Ca2AgO6At (space group R3), neutral Ag vacancy, 40-atom cell by r2SCAN+rVV10 (remark: doubtful) → calculated largest spacing between adjacent energy levels near the Fermi level 0.207 eV
TiCuGeSi (space group P4/nmm, No. 129) by BEEF-vdW → calculated Eg 0.0 eV